DFT results

Compound & System & Functional & Remark & Result \\
\hline
amorphous In-Ga oxide (In:Ga = 1:2) & O atom (bonded to 3 Ga; 2.73 Å from the defect) at an O vacancy holding one H (charge +1; as H on metal; the missing O was bonded to 4 Ga; nearest metals Ga at 1.8 Å, Ga at 2.0 Å, Ga at 2.2 Å, Ga at 2.2 Å and Ga at 3.3 Å) & HSE06 on r²SCAN geometries & such values missed their lab check; a learned potential made the glass & quadrupole coupling C_Q of ¹⁷O 6.98 MHz \\
amorphous InGaZnO$_{4}$ (a-InGaZnO$_{4}$) & O atom (bonded to 2 Ga and 1 Zn; 3.53 Å from the defect) at an O vacancy (charge 0; the missing O was bonded to 1 In and 3 Ga; nearest metals Ga at 1.8 Å, Ga at 2.3 Å, Ga at 2.3 Å, In at 2.4 Å and Ga at 3.6 Å) & LAK on r²SCAN geometries & such values missed their lab check; a learned potential made the glass; it may ionize in a larger cell & quadrupole coupling C_Q of ¹⁷O 5.10 MHz \\
amorphous ternary oxide containing indium and gallium in a mole ratio of 3 to 1 & O atom (bonded to 2 In and 2 Ga at 1.84 to 2.41 Å), defect-free, quenched sample 4 & r²SCAN with semicore states & such values missed their lab check; a learned potential made the glass & quadrupole coupling C_Q of ¹⁷O -3.36 MHz \\
amorphous In-Ga-Zn oxide (In:Ga:Zn = 2:1:1) & O atom (bonded to 2 In and 1 Ga at 1.88 to 2.20 Å), defect-free, quenched sample 2 & LAK on r²SCAN geometries & such values missed their lab check; a learned potential made the glass & quadrupole coupling C_Q of ¹⁷O 4.92 MHz \\
a-In–Ga–Zn–O with cation ratio In:Ga:Zn = 2:2:1 & O atom (bonded to 3 In and 1 Zn at 2.05 to 2.18 Å), defect-free, quenched sample 8 & r²SCAN with semicore states & such values missed their lab check; a learned potential made the glass & quadrupole coupling C_Q of ¹⁷O -2.18 MHz \\
a-In–Ga–Zn–O with cation ratio In:Ga:Zn = 1:4:1 & O atom (bonded to 1 In, 1 Ga and 2 Zn; 3.66 Å from the defect) at interstitial H (charge -1; as H on metal; nearest metals Ga at 1.5 Å, Zn at 1.7 Å, Ga at 2.9 Å, Ga at 3.3 Å and Ga at 3.4 Å) & DFT (r2SCAN) & such values missed their lab check; a learned potential made the glass; usually not the lowest form at this charge & quadrupole coupling C_Q of ¹⁷O -3.03 MHz; field-gradient asymmetry η 0.53 \\
a-In–Ga–Zn–O with cation ratio In:Ga:Zn = 3:1:1 & O atom (bonded to 3 In and 1 Zn; 2.82 Å from the defect) at an O vacancy holding two H (charge 0; as two H on metals; the missing O was bonded to 3 In; nearest metals In at 2.0 Å, In at 2.2 Å, In at 2.5 Å, Zn at 2.6 Å and In at 3.6 Å) & HSE06 on r²SCAN geometries & such values missed their lab check; a learned potential made the glass & quadrupole coupling C_Q of ¹⁷O 2.55 MHz \\
amorphous In-Ga-Zn oxide (In:Ga:Zn = 3:1:2) & O atom (bonded to 3 In and 1 Ga at 1.95 to 2.27 Å), defect-free, quenched sample 7 & DFT (r2SCAN) & such values missed their lab check; a learned potential made the glass & quadrupole coupling C_Q of ¹⁷O 3.29 MHz; field-gradient asymmetry η 0.88 \\
a-In–Ga–Zn–O with cation ratio In:Ga:Zn = 1:3:6 & O atom (bonded to 4 Zn; 2.81 Å from the defect) at an O vacancy holding one H (charge -1; as H on metal; the missing O was bonded to 2 Ga and 2 Zn; nearest metals Ga at 1.8 Å, Ga at 2.2 Å, Zn at 2.4 Å, Zn at 2.6 Å and Zn at 2.9 Å) & DFT (r2SCAN) & such values missed their lab check; a learned potential made the glass; metals trap two of the electrons, and in HSE06 such forms are almost never as stable as charge +1 & quadrupole coupling C_Q of ¹⁷O 2.87 MHz; field-gradient asymmetry η 0.81 \\
a-In–Ga–Zn–O with cation ratio In:Ga:Zn = 1:2:1 & O atom (bonded to 2 In and 1 Ga at 1.83 to 2.13 Å), defect-free, quenched sample 2 & r²SCAN with semicore states & such values missed their lab check; a learned potential made the glass & quadrupole coupling C_Q of ¹⁷O 5.11 MHz \\
amorphous ternary oxide containing indium and gallium in a mole ratio of 1 to 1 & O atom (bonded to 2 In and 1 Ga; 3.55 Å from the defect) at an O vacancy (charge +2; the missing O was bonded to 1 In and 2 Ga; nearest metals Ga at 1.9 Å, In at 2.5 Å, Ga at 2.7 Å, In at 3.4 Å and Ga at 3.5 Å) & LAK on r²SCAN geometries & such values missed their lab check; a learned potential made the glass; includes a lasting rearrangement of the glass & quadrupole coupling C_Q of ¹⁷O 4.95 MHz \\
a-In–Ga–Zn–O with cation ratio In:Ga:Zn = 4:1:1 & O atom (bonded to 3 In and 1 Ga at 1.96 to 2.28 Å), defect-free, quenched sample 3 & HSE06 on r²SCAN geometries & such values missed their lab check; a learned potential made the glass & quadrupole coupling C_Q of ¹⁷O -1.64 MHz \\
a-In–Ga–Zn–O with cation ratio In:Ga:Zn = 2:1:2 & O atom (bonded to 2 In and 2 Zn at 1.91 to 2.24 Å), defect-free, quenched sample 2 & HSE06 on r²SCAN geometries & such values missed their lab check; a learned potential made the glass & quadrupole coupling C_Q of ¹⁷O -2.86 MHz \\
a-In–Ga–Zn–O with cation ratio In:Ga:Zn = 4:2:3 & O atom (bonded to 1 In and 2 Zn; 3.79 Å from the defect) at an O vacancy (charge +2; the missing O was bonded to 1 In, 1 Ga and 1 Zn; nearest metals Zn at 2.1 Å, Ga at 2.4 Å, In at 2.5 Å, In at 3.0 Å and Zn at 3.0 Å) & HSE06 on r²SCAN geometries & such values missed their lab check; a learned potential made the glass & quadrupole coupling C_Q of ¹⁷O -3.97 MHz \\
a-In–Ga–Zn–O with cation ratio In:Ga:Zn = 10:1:1 & O atom (bonded to 3 In and 1 Zn at 2.04 to 2.26 Å), defect-free, quenched sample 4 & HSE06 on r²SCAN geometries & such values missed their lab check; a learned potential made the glass & quadrupole coupling C_Q of ¹⁷O 1.86 MHz \\
amorphous Ga$_{2}$O$_{3}$ (a-Ga$_{2}$O$_{3}$) & O atom (bonded to 4 Ga; 3.86 Å from the defect) at interstitial H (charge +1; as a hydroxyl; nearest metals Ga at 2.3 Å, Ga at 2.3 Å, Ga at 2.8 Å, Ga at 2.8 Å and Ga at 3.2 Å) & LAK on r²SCAN geometries & such values missed their lab check; a learned potential made the glass & quadrupole coupling C_Q of ¹⁷O -2.92 MHz \\
amorphous In-Ga-Zn oxide (In:Ga:Zn = 1:1:2) & O atom (bonded to 2 In and 2 Zn; 3.03 Å from the defect) at an O vacancy (charge +2; the missing O was bonded to 1 In, 1 Ga and 2 Zn; nearest metals Zn at 1.8 Å, In at 2.3 Å, Zn at 2.5 Å, Zn at 3.0 Å and Ga at 3.1 Å) & LAK on r²SCAN geometries & such values missed their lab check; a learned potential made the glass; includes a lasting rearrangement of the glass; the sign means little, as η is near 1 & quadrupole coupling C_Q of ¹⁷O -2.26 MHz \\
a-In–Ga–Zn–O with cation ratio In:Ga:Zn = 5:1:6 & O atom (bonded to 1 In and 2 Zn; to 2 In and 2 Zn without the defect; 3.17 Å from the defect) at interstitial H (charge -1; as a hydroxyl; nearest metals Zn at 2.4 Å, Zn at 2.5 Å, In at 2.6 Å, In at 2.6 Å and In at 3.1 Å) & DFT (r2SCAN) & such values missed their lab check; a learned potential made the glass; it may ionize in a larger cell; metals trap two of the electrons, and in HSE06 such forms are almost never as stable as charge +1; includes a lasting rearrangement of the glass & quadrupole coupling C_Q of ¹⁷O 5.42 MHz; field-gradient asymmetry η 0.65 \\
amorphous In$_{2}$O$_{3}$ (a-In$_{2}$O$_{3}$) & O atom (bonded to 4 In; 3.85 Å from the defect) at an O vacancy holding one H (charge +1; as H on metal; the missing O was bonded to 3 In; nearest metals In at 2.3 Å, In at 2.7 Å, In at 2.8 Å, In at 2.8 Å and In at 3.6 Å) & HSE06 on r²SCAN geometries & such values missed their lab check; a learned potential made the glass & quadrupole coupling C_Q of ¹⁷O 1.74 MHz \\
amorphous ternary oxide containing indium and zinc in a mole ratio of 1 to 5 & O atom (bonded to 4 Zn at 1.93 to 2.18 Å), defect-free, quenched sample 2 & LAK on r²SCAN geometries & such values missed their lab check; a learned potential made the glass & quadrupole coupling C_Q of ¹⁷O 3.20 MHz \\
amorphous In-Ga oxide (In:Ga = 2:1) & O atom (bonded to 3 In and 1 Ga; 3.07 Å from the defect) at an O vacancy (charge 0; the missing O was bonded to 1 In and 2 Ga; nearest metals Ga at 2.0 Å, In at 2.1 Å, Ga at 2.3 Å, In at 2.4 Å and In at 3.2 Å) & HSE06 on r²SCAN geometries & such values missed their lab check; a learned potential made the glass & quadrupole coupling C_Q of ¹⁷O 2.37 MHz \\
a-In–Ga–Zn–O with cation ratio In:Ga:Zn = 3:2:1 & O atom (bonded to 2 In and 2 Ga; 2.43 Å from the defect) at interstitial H (charge -1; as H on metal; nearest metals In at 1.9 Å, In at 1.9 Å, Zn at 2.7 Å, In at 3.2 Å and In at 3.3 Å) & LAK on r²SCAN geometries & such values missed their lab check; a learned potential made the glass; usually not the lowest form at this charge & quadrupole coupling C_Q of ¹⁷O 3.66 MHz \\
amorphous ternary oxide containing indium and zinc in a mole ratio of 5 to 1 & O atom (bonded to 3 In at 2.06 to 2.26 Å), defect-free, quenched sample 1 & LAK on r²SCAN geometries & such values missed their lab check; a learned potential made the glass & quadrupole coupling C_Q of ¹⁷O 3.25 MHz \\
amorphous In-Ga-Zn oxide (In:Ga:Zn = 1:3:2) & O atom (bonded to 1 In and 2 Ga at 1.82 to 2.16 Å), defect-free, quenched sample 1 & DFT (r2SCAN) & such values missed their lab check; a learned potential made the glass & quadrupole coupling C_Q of ¹⁷O 3.96 MHz; field-gradient asymmetry η 0.28 \\
amorphous Ga-Zn oxide (Ga:Zn = 1:2) & O atom (bonded to 2 Ga and 2 Zn; 3.04 Å from the defect) at an O vacancy (charge 0; the missing O was bonded to 2 Ga and 2 Zn; nearest metals Ga at 1.6 Å, Ga at 1.7 Å, Zn at 2.6 Å, Zn at 2.8 Å and Zn at 3.3 Å) & LAK on r²SCAN geometries & such values missed their lab check; a learned potential made the glass; includes a lasting rearrangement of the glass & quadrupole coupling C_Q of ¹⁷O -2.55 MHz \\
amorphous ternary oxide containing gallium and zinc in a mole ratio of 1 to 5 & O atom (neighbours Zn at 1.83 Å (which has 4 O), Zn at 1.90 Å (4 O), Zn at 1.90 Å (4 O); 3.15 Å from the defect) at an O vacancy (charge 0; the missing O was bonded to 4 Zn; nearest metals Zn at 1.4 Å, Zn at 1.9 Å, Zn at 1.9 Å, Ga at 3.3 Å and Zn at 3.5 Å) & LAK on r²SCAN geometries & such values missed their lab check; a learned potential made the glass & quadrupole coupling C_Q of ¹⁷O 4.13 MHz; field-gradient asymmetry η 0.45 \\
amorphous ternary oxide containing indium and zinc in a mole ratio of 1 to 3 & O atom (bonded to 2 In and 2 Zn; 3.56 Å from the defect) at an O vacancy (charge 0; the missing O was bonded to 1 In and 3 Zn; nearest metals Zn at 1.7 Å, Zn at 1.8 Å, In at 2.0 Å, Zn at 2.4 Å and In at 3.3 Å) & HSE06 on r²SCAN geometries & such values missed their lab check; a learned potential made the glass & quadrupole coupling C_Q of ¹⁷O -1.22 MHz \\